DFT results

Bi8PdGe7Se20 in Cm / r2SCAN+rVV10 / mean atomic volume 25.8 Å3/atom
Th5OsPt4 in I4/m / r2SCAN+rVV10 (remark: 73% if the elements aren't told apart) / area fraction of the dominant facet family in the Wulff shape 46 %
Cu2MgV2O8 in P-1 / r2SCAN+U / G 31 GPa / elastic modulus (E) 81 GPa
TaMnSi in P-62m / r2SCAN meta-GGA / energy cost of the most favourable interchange of two atoms of different species 1.72 eV
Rb2NpO4 in I4/mmm / r2SCAN+U / bulk modulus 58 GPa
Mn2NbS6 in C2/m / r2SCAN+rVV10 (remark: the magnetic order is undecided) / highest magnetic moment on any atom 2.78 μB / magnetic polarization J 0.36 T / abs(P(EF)) 74 % / lowest energy among non-FM spin configurations, referenced to FM 1 meV per magnetic atom
Mo4N3 in Imm2 / DFT (PBEsol) / formation energy per atom -0.55 eV/atom
MnNi6Ge in P4/mmm / r2SCAN meta-GGA / bulk modulus 198 GPa
Hf3MnFe8 in P3m1 / r2SCAN meta-GGA / highest magnetic moment on any atom 3.63 μB / magnetic polarization J 1.32 T / abs(P(EF)) 18 % / lowest energy among non-FM spin configurations, referenced to FM 65 meV per magnetic atom
Ga2Ti7O6 in C2/m, (20-1) surface / r2SCAN meta-GGA (remark: on the O side of (20−1), next to Ti) / r²SCAN barrier height ΔE‡ for dissociating adsorbed H2 0.03 eV / r2SCAN energy of H2 fragments coadsorbed on neighboring sites -1.52 eV / r2SCAN transition-state energy for H2 dissociation -0.24 eV
Ba3SrTa2O9 in P-3m1 / G0W0@r2SCAN, before the exciton / calculated G0W0 band gap without excitonic effects 5.56 eV
inverse perovskite Lu3InN / r2SCAN meta-GGA / formation energy per atom -1.14 eV/atom